Crystal	Symmetry	Case	Functional	Remark	Result
complexation of aqueous [ReO₃(OH)(H₂O)] by C₆H₆O₂ to form [ReO₃(C₆H₅O₂)(H₂O)] with loss of H₂O	-	ligand, in any protonation state: catecholate	ωB97M-V/C-PCM//B3LYP-D4 with no outer waters	not checked against measurements, and ωB97M-V/SMD's mean absolute error on binding constants is 9.3 log units	log10 equilibrium constant (25 °C) -1.7
gaseous MnEt(CO)4	-	name: tetracarbonyl(ethyl)manganese	r2SCAN-D4//ωB97X-D3(BJ)	not checked against measurements; the double hybrid and the other functionals disagree	VIE 8.30 eV; ionization energy (adiabatic) 8.08 eV
amorphous InGaZnO4 of low density (5.24 g/cm³)	-	In atom (neighbours O at 2.13, 2.15, 2.16 and 2.32 Å; H at 1.75 Å; nearest metal Ga at 3.00 Å; 1.75 Å from the defect) at an O vacancy holding one H (charge -1; as H on metal; the missing O was bonded to 1 In, 1 Ga and 1 Zn; nearest metals Ga at 1.5 Å, Zn at 1.7 Å, In at 2.3 Å, Zn at 3.0 Å and Zn at 3.3 Å)	r2SCAN ΔSCF	not checked against measurements; a learned potential made the glass; it may ionize in a larger cell; metals trap two of the electrons, and in HSE06 such forms are almost never as stable as charge +1; without the cell's charged background, about 0.2 eV higher per unit of positive charge	ΔEB(In 3d) with respect to the pristine-film In average -0.48 eV
baddeleyite (ZrO₂)	-	H–Y defect pair (Hᵢ–Y_Zr), charge +1, spin 1/2, about C1 symmetry, nucleus: H with 1 O at 0.98 Å and 1 Zr at 2.35 Å, part of the defect, 2.93 Å from the atom with the most spin	HSE06	a lower, rearranged state exists	smallest-magnitude principal value of the ¹H hyperfine tensor -1.55 MHz; ¹H A-tensor principal component of second-largest magnitude -2.92 MHz; ¹H principal hyperfine coupling constant (largest in magnitude) 3.59 MHz
vapor-phase ligand-exchange reaction of Hf(N(CH₃)₂)4 with BCl₃ to Hf(N(CH₃)₂)3Cl + BCl₂N(CH₃)₂	-	-	PW6B95-D3(BJ)//ωB97X-D3(BJ)	not checked against measurements	ΔHTS (298 K, singlet, step 2 of 2, vs. separated reactants) -157.6 kJ/mol
sapphire (Al₂O₃)	-	Y–Mg defect pair (Y_Al–Mg_Al), in its lowest form at each charge	HSE06	not checked against measurements	formation energy relative to the unstrained crystal at -1.5% hydrostatic volume strain, charge -1, Fermi energy at the valence band edge 444 meV; formation energy relative to the unstrained crystal at +1.5% hydrostatic volume strain, charge -1, Fermi energy at the valence band edge -437 meV; change in defect formation energy at -2% biaxial strain in the (001) plane for charge state -1, with the Fermi level at the VBM 1024 meV; change in defect formation energy at +2% biaxial strain in the (001) plane for charge state -1, with the Fermi level at the VBM -1212 meV; ΔE_form (-1% strain, uniaxial stress ∥ [100], q = -1, EF at VBM, most stable orientation) 160 meV; ΔE_form (+1% strain, uniaxial stress ∥ [100], q = -1, EF at VBM, most stable orientation) -233 meV
hydroxylated monoclinic HfO2(-111), with 2.3 terminal OH and 2.3 bridging OH per nm²	-	surface Hf atom (bonded to 6 O, and to O of the adsorbate; 1.8 Å below the adsorbate-free surface's top heavy atom) beside intact adsorbed SiMe3(OH), coverage 0.76 per nm²	r2SCAN ΔSCF on r2SCAN+rVV10 geometries	its lab check passed, but had no case like this; its calibration, in a metal, may not carry over; less sure for a transition metal in a compound	BE(Hf 4f7/2) relative to E_vac of the surface prior to adsorption (single-line experimental calibration) 21.52 eV
amorphous 10:1:1 indium-gallium-zinc oxide	-	In atom (with a share of the trapped electrons; neighbours O at 2.14, 2.14, 2.17 and 2.20 Å; nearest metal Ga at 2.76 Å; 1.41 Å from the defect) at an O vacancy (charge 0; the missing O was bonded to 2 In, 1 Ga and 1 Zn; nearest metals In at 1.4 Å, Ga at 1.7 Å, In at 2.5 Å, Zn at 2.6 Å and In at 3.5 Å)	r2SCAN	not checked against measurements; a learned potential made the glass; with the core hole its sign may differ	In 1s XPS binding energy shift (initial-state approximation) referenced to the mean of all In sites in the defect-free film -0.17 eV; initial-state indium 1s core-electron binding energy minus that of the same atom without the defect 0.30 eV
Cu	Fm-3m	V-C pair (V on Cu's site and interstitial C), 108-site supercell, 3.06 Å apart, sharing 3 host neighbours, C beside 6 Cu	r2SCAN	not checked against measurements	binding energy of the complex (positive if association is favoured) 0.048 eV
B1-phase GaN with Fe occupying 8.33% of cation sites	-	stress-free, one quasi-random Ga44Fe4N48 cell	r2SCAN+rVV10	this method missed its lab check; an electronic state is unsure	ΔE relative to wurtzite 823.8 meV per formula unit
gallium zinc oxide (amorphous, 5 Ga per 1 Zn)	-	O atom (bonded to 2 Ga and 1 Zn; 3.49 Å from the defect) at interstitial H (charge -1; as a hydroxyl; nearest metals Ga at 2.3 Å, Ga at 2.6 Å, Ga at 2.7 Å, Zn at 3.0 Å and Ga at 3.2 Å)	r2SCAN	not checked against measurements; a learned potential made the glass; metals trap two of the electrons; includes a lasting rearrangement of the glass; without the cell's charged background, about 0.2 eV higher per unit of positive charge; with the core hole its sign may differ	O 1s XPS binding energy shift (initial-state approximation) referenced to the mean of all O sites in the defect-free film 0.51 eV; initial-state oxygen 1s core-electron binding energy minus that of the same atom without the defect 0.03 eV
the reaction CH3OH* → CH3O* + H* on Mo(321) precovered with 6.3 I per nm²	-	1.11 nm² cell	harmonic transition-state theory on rev-vdW-DF2	this method missed its lab check on clean surfaces' barriers; the layer rearranges into a higher form than its reference, and a lower one may exist; any barrier to entering the layer is left out	log₁₀ of the reaction probability per gas-surface collision at 300 °C, without blocking by the layer -0.7
gas-phase ligand exchange between RhH(CO)₄ and Zn(C₂H₅)₂ to form Rh(C₂H₅)(CO)₄ and ZnH(C₂H₅)	-	-	ωB97X-D3(BJ)	-	first reactant's reacting Rh–H bond length 1.58 Å; Mayer bond order (MBO) of the reactive Rh–H bond in the first reactant 0.78; atomic charge of Rh in the first reactant from Hirshfeld population analysis 0.16 e; length of the reacting Zn–C bond in the second reactant 1.96 Å; Mayer's bond order for the reacting zinc-carbon bond in the second-listed reactant 0.97; q(Zn) (Hirshfeld, second reactant) 0.48 e
indium zinc oxide (amorphous, 2 In per 1 Zn)	-	In atom (bonded to 6 O; 3.46 Å from the defect) at an O vacancy (charge +2; the missing O was bonded to 3 In; nearest metals In at 2.4 Å, In at 2.5 Å, Zn at 2.8 Å, In at 3.2 Å and In at 3.4 Å)	r2SCAN	such values missed their lab check, which had only other elements; a learned potential made the glass	C_Q(¹¹⁵In) -146 MHz; asymmetry ηQ of the quadrupole coupling tensor 0.72
2H-AlN	-	Be-on-Al substitution (Be_Al), charge 0, spin 1/2, about C3v symmetry, nucleus: Al with 4 N at 1.87 to 1.90 Å, 1.89 Å from the atom with the most spin, mean of 3 alike	r2SCAN on HSE06 geometries	-	aluminum-27 nuclear quadrupole coupling eQV_zz/h 4.74 MHz; net spin within the atom's Voronoi cell -0.003 electrons
indium zinc oxide (amorphous, 5 In per 1 Zn)	-	O atom (bonded to 3 In and 1 Zn at 2.02 to 2.30 Å), defect-free, quenched sample 5	HSE06 on r2SCAN geometries	such values missed their lab check; a learned potential made the glass	¹⁷O quadrupole coupling C_Q (eQV_zz/h) -2.45 MHz
indium gallium oxide (amorphous, 2 In per 1 Ga)	-	O atom (neighbours Ga at 1.81 Å (which has 4 O), In at 2.13 Å (5 O), In at 2.15 Å (7 O); 2.25 Å from the defect) at an O vacancy (charge +2; the missing O was bonded to 2 In and 2 Ga; nearest metals Ga at 2.2 Å, In at 2.6 Å, In at 2.7 Å, Ga at 2.7 Å and Ga at 3.4 Å), 1 eV broadening, energy scale calibrated to ZnO's measured peak	r2SCAN with half a core hole	such values missed their lab check; a learned potential made the glass	O K-edge onset energy (σ = 0.25 Mb) 531.77 eV; spectral centroid Ec of the oxygen K-edge absorption in the range 528 to 548 eV 538.69 eV; O K-edge XANES peak energy (peak 1 of 3) 533.7 eV; O K-edge absorption peak energy (2nd of 3 peaks) 537.7 eV; O K-edge XANES peak position (peak 3 of 3) 541.2 eV
Ga-P bond breaking by H₃PO₄(aq) in GaP modeled as a Ga(OH)₂(H₂O)-PH₂ cluster	-	1 further explicit water, etchant at 1 mol/L, a path on which the metal first binds the new group	LC-ωPBE-D3(BJ)/SMD//B3LYP-D4	this method missed its lab check; the metal has fewer neighbors than in many solids, so may react far more easily than its film; the metal may hold too few waters; ωB97M-V's barriers on metals are below measured ones	activation free energy at 25 °C (largest rise from the reactants or any earlier minimum) 46.8 kJ/mol; log10 of the reaction rate per bond in 1/s from the Eyring equation at 25 °C with 1 M etchant 4.6
Ge(111), with one H on each top Ge atom	-	ordered monolayer of the alkene C10H20 (Ge-H* + R-CH=CH2 → Ge-CH2CH2R*, R = octyl), 3.61 molecules per nm², 1 per cell	BEEF-vdW on rev-vdW-DF2 geometries	not checked against measurements	reaction energy per molecule relative to the uncoated surface and gas-phase molecules (negative = favorable) -1.58 eV
aqueous oxidation of the Si-P bond of SiH2(OH)-PH2 (a cluster model of phosphorus-doped silicon) by H2O2 with NH3	-	3 further explicit waters, etchant at 1 mol/L, its parts already together, multistep oxidation	B3LYP-D4/C-PCM	this method missed its lab check	Gibbs free energy at 25 °C of the upper point relative to the lower point (points taken from the ωB97M-V barrier) 49.8 kJ/mol
polar Pca2₁ phase of ZrO₂ with 6.25 cat.% Ge and 6.25 cat.% Sn	-	stress-free, one quasi-random Zr28Ge2Sn2O64 cell, single domain, axis 1 the long one and 3 along the polarization as counted from fluorite	PBEsol	not checked against measurements	elastic constant C11 247 GPa; elastic constant C22 352 GPa; elastic constant C33 357 GPa; elastic constant C23 124 GPa; elastic constant C13 74 GPa; elastic constant C12 98 GPa
hydroxylated hexagonal La2O3(0001), with 10.0 OH per nm²	-	Zr atom (in C7H12NOZr; bonded to O, N and 5 C, and to 3 O of the surface) of the adsorbed product of the step O-Zr(C5H5)(NMe2)2* + H2O → O-Zr(C5H5)(NMe2)(OH)* + HNMe2 (earlier: ZrCp(NMe2)3 binds at O-H and loses NMe2 as HNMe2), coverage 0.83 per nm²	HSE06 ΔSCF on r2SCAN+rVV10 geometries	its lab check passed, but had no case like this; one of several forms of this termination; the surface is metastable, as it has a lower form; its calibration, in a metal, may not carry over; the product may have lower forms; a little less sure, as it converged slowly; less sure for a transition metal in a compound	BE(Zr 3d5/2) relative to E_vac of the surface prior to adsorption (single-line experimental calibration) 184.64 eV
α-cristobalite SiO₂ (101) with a trimethylsiloxy grafting density of 2.4 nm⁻² and a surface OH density of 2.4 nm⁻²	-	Cl atom (bonded to Si; accepting an H bond from O; one of 2 alike) of intact adsorbed SiCl2, coverage 0.61 per nm²	r2SCAN+rVV10	one of several forms of this termination; at best metastable, as a reacted form is lower	r(Cl-Si) 2.16 Å; accepted H-bond length (H···acceptor, O donor) 2.50 Å; vertical offset Δz from the highest non-H atom of the pre-adsorption surface -1.3 Å
zinc-blende GaAs	#216	Pt interstitial defect (Ptᵢ), in its lowest form at each charge	DD-r2SCAN	-	(+/0) donor level above the valence band 0.24 eV; linear pressure coefficient of ε(+1/0) − E_VBM -23 meV/GPa; pressure coefficient of the (+1/0) transition level relative to the conduction band, as depth below the CBM 136 meV/GPa